Relaxed structures from a DFT study of Cu on Ga's site at the Ga core of the Lomer edge dislocation in GaAs (F-43m)

They can include metastable forms and reference structures, such as a clean host or a free molecule. Learned potentials proposed many of the starting structures, and made any amorphous part.

The defect in the dipole's cell (As280CuGa279), relaxed in r2SCAN:
560
Lattice="19.9079 -20.1493 -2.0116 19.9108 20.1493 1.9971 0 0 16.0337" pbc="T T T"
Ga 19.956 -18.009 -0.009
As 22.049 -16.569 -0.011
As 18.077 -16.52 -0.009
Ga 24.425 -12.275 -0.009
Ga 20.432 -12.248 -0.008
Ga 16.538 -12.147 -0.008
Ga 12.629 -11.989 -0.005
As 26.505 -10.876 -0.01
As 18.521 -10.755 -0.007
As 22.443 -10.807 -0.01
As 10.615 -10.686 -0.003
As 14.632 -10.685 -0.007
Ga 8.694 -6.695 0.02
Ga 12.546 -6.703 0.025
Ga 16.454 -6.554 -0.016
Ga 20.337 -6.469 -0.012
Ga 24.359 -6.463 -0.012
Ga 28.461 -6.373 -0.012
Ga 32.59 -6.373 -0.013
As 10.624 -5.327 -0.017
As 6.793 -5.226 -0.007
As 14.441 -5.228 -0.007
As 18.314 -5.031 -0.011
As 22.291 -5.025 -0.01
As 26.342 -4.975 -0.01
As 34.708 -4.975 -0.012
As 30.525 -4.854 -0.01
Ga 5.578 -0.816 0.006
Ga 15.652 -0.814 0.002
Ga 1.561 -0.743 0
Ga 19.67 -0.743 -0.007
Ga 23.713 -0.702 -0.009
Ga 37.338 -0.702 -0.014
Ga 27.811 -0.626 -0.011
Ga 33.239 -0.626 -0.013
Ga 9.411 -1.164 0.074
Ga 11.821 -1.161 0.081
As 19.561 -19.409 1.996
Ga 18.291 -15.102 1.995
Ga 22.257 -15.141 1.994
As 20.326 -13.675 1.994
As 24.341 -13.729 1.995
As 16.475 -13.527 1.997
Ga 10.616 -9.359 2.013
Ga 14.624 -9.351 2.005
Ga 18.512 -9.356 1.994
Ga 22.44 -9.36 1.993
Ga 26.492 -9.385 1.993
Ga 30.525 -9.392 1.992
As 8.613 -8.042 2.016
As 12.621 -8.047 2.019
As 16.557 -7.928 1.992
As 20.452 -7.894 1.993
As 24.452 -7.924 1.993
As 28.507 -7.869 1.993
Ga 10.618 -4.057 1.993
Ga 6.861 -3.864 1.998
Ga 14.373 -3.864 1.997
Ga 18.143 -3.623 1.997
Ga 22.115 -3.596 1.996
Ga 26.211 -3.52 1.994
Ga 34.84 -3.52 1.992
Ga 30.526 -3.36 1.993
As 8.805 -2.514 2.015
As 12.429 -2.514 2.02
As 5.137 -2.212 2.003
As 16.095 -2.211 1.999
As 20.033 -2.149 1.996
As 24.046 -2.121 1.994
As 37.004 -2.121 1.99
As 28.217 -2.028 1.993
As 32.833 -2.028 1.991
Ga 8.186 1.931 2.015
Ga 13.046 1.932 2.014
Ga 4.061 2.096 2.002
Ga 17.171 2.097 1.997
Ga 21.184 2.14 1.995
Ga 25.125 2.197 1.995
Ga 35.927 2.198 1.989
Ga 28.793 2.672 1.993
Ga 32.26 2.672 1.992
As 10.615 3.123 2.003
As 6.239 3.48 2.004
As 14.992 3.481 2.003
As 19.092 3.581 1.995
As 23.064 3.628 1.995
As 26.768 3.921 1.993
As 34.284 3.922 1.991
As 30.526 4.268 1.992
Ga 8.598 7.73 2.002
Ga 12.635 7.73 2.001
Ga 16.716 7.873 1.999
Ga 20.71 7.901 1.996
Ga 24.604 8.002 1.993
Ga 28.513 8.159 1.994
As 10.617 9.253 2.001
As 14.636 9.273 1.999
As 18.698 9.341 1.998
As 22.62 9.395 1.994
As 26.51 9.464 1.993
Ga 24.692 13.595 1.984
Ga 16.785 13.686 1.997
Ga 20.807 13.68 1.993
As 18.852 15.125 1.996
As 22.831 15.117 1.993
Ga 19.954 -18.007 4
As 22.045 -16.564 4
As 18.076 -16.518 4
Ga 24.424 -12.274 3.998
Ga 16.546 -12.155 4.005
Ga 20.434 -12.249 3.999
Ga 12.633 -11.996 4.006
As 26.505 -10.875 3.997
As 18.524 -10.754 3.999
As 22.444 -10.806 3.998
As 10.615 -10.699 4.013
As 14.64 -10.696 4.008
Ga 8.642 -6.684 4.006
Ga 12.589 -6.684 4.006
Ga 16.485 -6.567 4.002
Ga 20.354 -6.474 4
Ga 24.368 -6.465 3.998
Ga 28.465 -6.373 3.998
Ga 32.586 -6.373 3.997
As 10.616 -5.361 4.013
As 6.739 -5.227 4.003
As 14.493 -5.227 4.002
As 18.341 -5.037 4.001
As 22.306 -5.027 4
As 26.349 -4.975 3.998
As 34.701 -4.975 3.996
As 30.525 -4.853 3.997
Ga 9.401 -1.232 4.011
Ga 11.832 -1.231 4.015
Ga 5.561 -0.82 4.008
Ga 15.669 -0.819 4.005
Ga 1.549 -0.745 4.008
Ga 19.682 -0.744 4.001
Ga 23.72 -0.703 3.999
Ga 37.331 -0.703 3.994
Ga 27.814 -0.626 3.998
Ga 33.237 -0.626 3.996
As 7.754 0.538 4.008
As 13.477 0.539 4.007
As 3.684 0.695 4.008
As 17.547 0.696 4.002
As 21.578 0.741 4
As 25.617 0.809 3.999
As 35.435 0.81 3.993
As 29.282 1.334 3.997
As 31.77 1.335 3.996
Ga 10.616 4.649 4.007
Ga 6.4 4.923 4.008
Ga 14.833 4.923 4.006
Ga 18.884 5.008 4
Ga 22.85 5.047 3.999
Ga 26.679 5.294 3.997
Ga 34.373 5.295 3.995
Ga 30.526 5.567 3.997
As 8.579 6.226 4.005
As 12.653 6.226 4.005
As 16.799 6.42 4.003
As 20.815 6.474 4
As 24.666 6.622 3.997
As 28.515 6.824 3.998
As 32.537 6.824 3.996
Ga 14.65 10.764 4.002
Ga 18.703 10.789 4
Ga 22.63 10.794 3.995
Ga 26.522 10.801 4.003
As 16.691 12.225 4.002
As 24.586 12.221 3.992
As 12.635 12.28 4.004
As 20.69 12.255 3.998
Ga 23.001 16.526 4.001
Ga 19.028 16.554 4.002
As 21.109 18 4
As 19.561 -19.408 6.006
Ga 18.295 -15.105 6.007
Ga 22.257 -15.14 6.005
As 20.326 -13.672 6.006
As 24.341 -13.727 6.002
As 16.479 -13.533 6.008
Ga 18.521 -9.363 6.006
Ga 22.445 -9.362 6.003
Ga 26.494 -9.386 6.002
Ga 30.525 -9.393 6.001
Ga 10.615 -9.345 6.008
Ga 14.622 -9.343 6.007
As 8.608 -8.027 6.008
As 12.622 -8.026 6.008
As 16.569 -7.936 6.007
As 20.459 -7.898 6.005
As 24.455 -7.925 6.003
As 28.508 -7.87 6.002
Ga 10.616 -4.031 6.008
Ga 6.852 -3.868 6.009
Ga 14.38 -3.868 6.008
Ga 18.15 -3.625 6.005
Ga 22.12 -3.597 6.004
Ga 26.214 -3.52 6.002
Ga 34.837 -3.521 6
Ga 30.526 -3.36 6.001
As 8.792 -2.51 6.007
As 12.439 -2.511 6.011
As 5.13 -2.214 6.011
As 16.101 -2.214 6.006
As 20.039 -2.149 6.005
As 24.05 -2.121 6.004
As 37 -2.121 5.999
As 28.219 -2.027 6.002
As 32.832 -2.028 6
Ga 8.184 1.923 6.009
Ga 13.047 1.923 6.008
Ga 4.057 2.102 6.012
Ga 17.175 2.103 6.006
Ga 21.186 2.142 6.004
Ga 25.125 2.196 6.004
Ga 35.927 2.197 5.998
Ga 28.792 2.671 6.001
Ga 32.26 2.671 6
As 10.615 3.121 6.009
As 6.24 3.478 6.01
As 14.992 3.477 6.008
As 19.095 3.585 6.006
As 23.065 3.63 6.004
As 26.768 3.92 6.001
As 34.284 3.921 5.999
As 30.526 4.266 6
Ga 8.598 7.731 6.008
Ga 12.636 7.731 6.008
Ga 16.717 7.875 6.006
Ga 20.708 7.9 6.003
Ga 24.597 7.996 6.004
Ga 28.509 8.152 6.005
As 10.617 9.254 6.008
As 14.636 9.274 6.007
As 18.697 9.342 6.005
As 22.618 9.395 6
As 26.503 9.455 6.006
Ga 24.658 13.582 6.002
Ga 16.775 13.683 6.007
Ga 20.787 13.675 6.005
As 18.836 15.122 6.006
As 22.8 15.111 6.004
Ga 19.957 -18.01 8.012
As 22.049 -16.567 8.01
As 18.078 -16.521 8.012
Ga 24.426 -12.274 8.008
Ga 16.545 -12.152 8.009
Ga 20.433 -12.246 8.011
Ga 12.633 -11.995 8.008
As 26.506 -10.875 8.007
As 18.523 -10.752 8.014
As 22.445 -10.806 8.009
As 10.615 -10.699 8.003
As 14.638 -10.693 8.007
Ga 8.641 -6.685 8.011
Ga 12.588 -6.684 8.01
Ga 16.484 -6.567 8.012
Ga 20.354 -6.474 8.009
Ga 24.368 -6.465 8.007
Ga 28.464 -6.373 8.006
Ga 32.586 -6.373 8.005
As 10.614 -5.361 8.004
As 6.738 -5.227 8.015
As 14.492 -5.227 8.014
As 18.341 -5.037 8.01
As 22.306 -5.027 8.009
As 26.349 -4.975 8.007
As 34.701 -4.975 8.005
As 30.525 -4.853 8.006
Ga 9.4 -1.231 8.003
Ga 11.831 -1.233 8.006
Ga 5.561 -0.82 8.013
Ga 15.669 -0.82 8.009
Ga 1.549 -0.744 8.016
Ga 19.682 -0.744 8.009
Ga 23.719 -0.703 8.008
Ga 37.331 -0.703 8.003
Ga 27.814 -0.626 8.007
Ga 33.237 -0.626 8.005
As 7.753 0.538 8.011
As 13.476 0.538 8.009
As 3.684 0.696 8.015
As 17.546 0.696 8.009
As 21.578 0.742 8.009
As 25.617 0.809 8.009
As 35.435 0.81 8.003
As 29.282 1.334 8.006
As 31.77 1.335 8.005
Ga 10.616 4.649 8.01
Ga 6.399 4.925 8.011
Ga 14.833 4.923 8.009
Ga 18.883 5.009 8.011
Ga 22.846 5.043 8.009
Ga 26.675 5.289 8.007
Ga 34.376 5.29 8.005
Ga 30.526 5.563 8.006
As 8.579 6.227 8.012
As 12.653 6.226 8.012
As 16.798 6.421 8.011
As 20.815 6.476 8.011
As 24.662 6.616 8.007
As 28.512 6.816 8.007
As 32.539 6.817 8.005
Ga 14.647 10.763 8.012
Ga 18.697 10.786 8.011
Ga 22.621 10.787 8.008
Ga 26.519 10.806 8.007
As 16.686 12.223 8.011
As 24.572 12.213 8.007
As 12.633 12.28 8.013
As 20.682 12.251 8.01
Ga 22.992 16.523 8.009
Ga 19.022 16.552 8.01
As 21.103 18 8.009
As 19.569 -19.412 10.017
Ga 18.291 -15.101 10.015
Ga 22.257 -15.139 10.013
As 20.326 -13.673 10.014
As 24.343 -13.729 10.011
As 16.475 -13.526 10.016
Ga 10.615 -9.358 10.004
Ga 18.511 -9.355 10.019
Ga 22.44 -9.359 10.014
Ga 26.492 -9.385 10.012
Ga 30.525 -9.392 10.011
Ga 14.62 -9.348 10.01
As 8.61 -8.046 9.998
As 12.618 -8.043 10
As 16.556 -7.928 10.023
As 20.452 -7.894 10.017
As 24.451 -7.923 10.013
As 28.507 -7.869 10.011
Ga 10.613 -4.058 10.023
Ga 6.859 -3.865 10.02
Ga 14.371 -3.865 10.019
Ga 18.141 -3.623 10.013
Ga 22.114 -3.595 10.012
Ga 26.211 -3.52 10.011
Ga 34.84 -3.52 10.009
Ga 30.525 -3.36 10.01
As 8.802 -2.514 9.998
As 12.426 -2.516 10.002
As 5.136 -2.212 10.018
As 16.093 -2.212 10.014
As 20.032 -2.149 10.014
As 24.046 -2.121 10.013
As 37.003 -2.121 10.008
As 28.217 -2.028 10.012
As 32.833 -2.028 10.01
Ga 8.185 1.933 10.003
Ga 13.044 1.93 10.003
Ga 4.061 2.097 10.021
Ga 17.17 2.097 10.015
Ga 21.183 2.14 10.015
Ga 25.123 2.195 10.014
Ga 35.928 2.196 10.009
Ga 28.792 2.67 10.011
Ga 32.26 2.671 10.01
As 10.614 3.123 10.014
As 6.239 3.482 10.014
As 14.991 3.479 10.014
As 19.091 3.581 10.017
As 23.063 3.628 10.016
As 26.767 3.918 10.013
As 34.284 3.919 10.011
As 30.526 4.265 10.011
Ga 8.598 7.731 10.017
Ga 12.635 7.73 10.017
Ga 16.715 7.874 10.016
Ga 20.708 7.902 10.016
Ga 24.596 7.995 10.01
Ga 28.508 8.153 10.007
As 10.616 9.253 10.017
As 14.635 9.274 10.017
As 18.696 9.342 10.017
As 22.618 9.396 10.015
As 26.502 9.454 10.006
Ga 24.657 13.582 10.012
Ga 16.774 13.683 10.016
Ga 20.787 13.675 10.014
As 18.835 15.122 10.015
As 22.8 15.111 10.014
Ga 9.407 -1.161 11.937
Ga 11.817 -1.166 11.943
Ga 19.956 -18.006 12.018
As 22.048 -16.565 12.017
As 18.077 -16.518 12.018
Ga 24.425 -12.276 12.016
Ga 20.432 -12.248 12.018
Ga 16.538 -12.147 12.02
Ga 12.628 -11.989 12.019
As 26.505 -10.876 12.015
As 18.521 -10.755 12.019
As 22.444 -10.808 12.016
As 10.615 -10.686 12.019
As 14.632 -10.685 12.021
Ga 8.685 -6.702 11.993
Ga 12.539 -6.697 11.995
Ga 16.451 -6.554 12.03
Ga 20.335 -6.469 12.022
Ga 24.358 -6.463 12.017
Ga 28.461 -6.373 12.015
Ga 32.589 -6.373 12.014
As 10.609 -5.329 12.032
As 6.79 -5.227 12.024
As 14.438 -5.227 12.024
As 18.311 -5.031 12.021
As 22.289 -5.024 12.018
As 26.342 -4.974 12.015
As 34.708 -4.975 12.013
As 30.525 -4.854 12.013
Ga 5.578 -0.815 12.016
Ga 15.651 -0.815 12.011
Ga 1.562 -0.743 12.025
Ga 19.669 -0.743 12.018
Ga 23.712 -0.703 12.017
Ga 37.338 -0.703 12.013
Ga 27.811 -0.627 12.016
Ga 33.24 -0.627 12.014
As 7.734 0.566 12.014
As 13.492 0.56 12.015
As 3.692 0.691 12.029
As 17.537 0.69 12.024
As 21.57 0.737 12.02
As 25.613 0.806 12.019
As 35.439 0.808 12.013
As 29.282 1.332 12.016
As 31.77 1.333 12.014
Ga 10.616 4.649 12.019
Ga 6.402 4.922 12.021
Ga 14.831 4.921 12.018
Ga 18.883 5.01 12.019
Ga 22.85 5.048 12.018
Ga 26.679 5.295 12.015
Ga 34.373 5.295 12.013
Ga 30.526 5.568 12.014
As 8.58 6.226 12.021
As 12.652 6.225 12.021
As 16.797 6.419 12.02
As 20.815 6.475 12.019
As 24.666 6.622 12.017
As 28.515 6.824 12.014
As 32.536 6.825 12.013
Ga 14.649 10.764 12.022
Ga 18.701 10.788 12.021
Ga 22.629 10.794 12.021
Ga 26.519 10.798 12.009
As 16.69 12.225 12.021
As 24.584 12.221 12.023
As 12.634 12.28 12.021
As 20.688 12.254 12.021
Ga 22.999 16.526 12.017
Ga 19.027 16.554 12.018
As 21.108 18 12.018
As 19.568 -19.412 14.019
Ga 18.291 -15.101 14.022
Ga 22.257 -15.139 14.021
As 20.325 -13.673 14.021
As 24.343 -13.73 14.02
As 16.474 -13.527 14.023
Ga 18.511 -9.359 14.023
Ga 22.44 -9.361 14.02
Ga 26.492 -9.386 14.019
Ga 30.525 -9.393 14.018
Ga 10.616 -9.343 14.025
Ga 14.603 -9.334 14.023
As 8.623 -8.011 14.025
As 12.608 -8.011 14.025
As 16.555 -7.934 14.024
As 20.451 -7.897 14.021
As 24.45 -7.925 14.02
As 28.507 -7.87 14.019
Cu 10.612 -4.182 14.024
Ga 7.098 -3.882 14.025
Ga 14.131 -3.883 14.026
Ga 18.034 -3.623 14.022
Ga 22.07 -3.594 14.021
Ga 26.195 -3.521 14.019
Ga 34.855 -3.521 14.017
Ga 30.526 -3.366 14.018
As 9.079 -2.438 14.02
As 12.149 -2.441 14.032
As 5.316 -2.229 14.028
As 15.914 -2.228 14.024
As 19.954 -2.156 14.022
As 24.016 -2.124 14.021
As 37.034 -2.125 14.016
As 28.208 -2.031 14.019
As 32.842 -2.031 14.018
Ga 8.188 1.93 14.027
Ga 13.043 1.93 14.024
Ga 4.061 2.102 14.029
Ga 17.171 2.103 14.023
Ga 21.184 2.143 14.022
Ga 25.124 2.198 14.021
Ga 35.927 2.199 14.016
Ga 28.793 2.672 14.019
Ga 32.26 2.672 14.018
As 10.615 3.123 14.025
As 6.241 3.481 14.027
As 14.99 3.48 14.025
As 19.092 3.584 14.023
As 23.064 3.63 14.022
As 26.768 3.921 14.019
As 34.283 3.922 14.017
As 30.526 4.268 14.018
Ga 8.598 7.73 14.026
Ga 12.635 7.729 14.025
Ga 16.716 7.873 14.024
Ga 20.71 7.901 14.022
Ga 24.603 8.002 14.021
Ga 28.513 8.16 14.018
As 10.617 9.252 14.026
As 14.635 9.273 14.025
As 18.697 9.34 14.024
As 22.62 9.395 14.021
As 26.509 9.464 14.021
Ga 24.688 13.595 14.03
Ga 16.784 13.685 14.026
Ga 20.804 13.679 14.026
As 18.851 15.125 14.024
As 22.828 15.117 14.025
As 7.736 0.562 16.037
As 13.494 0.564 16.036
As 3.692 0.689 16.027
As 17.538 0.691 16.021
As 21.571 0.737 16.023
As 25.613 0.807 16.024
As 35.438 0.808 16.018
As 29.282 1.333 16.022
As 31.77 1.334 16.021
Ga 10.616 4.648 16.032
Ga 6.402 4.922 16.033
Ga 14.831 4.921 16.03
Ga 18.884 5.01 16.027
Ga 22.85 5.048 16.026
Ga 26.68 5.295 16.023
Ga 34.372 5.296 16.021
Ga 30.526 5.568 16.022
As 8.58 6.225 16.031
As 12.652 6.225 16.03
As 16.798 6.419 16.028
As 20.816 6.475 16.026
As 24.667 6.622 16.024
As 28.516 6.826 16.023
As 32.536 6.827 16.021
Ga 14.65 10.763 16.029
Ga 18.702 10.787 16.028
Ga 22.631 10.79 16.025
Ga 26.539 10.815 16.024
As 16.691 12.224 16.028
As 24.587 12.216 16.024
As 12.635 12.279 16.029
As 20.691 12.252 16.026
Ga 23.106 16.526 16.026
Ga 19.071 16.555 16.027
As 21.186 17.992 16.026
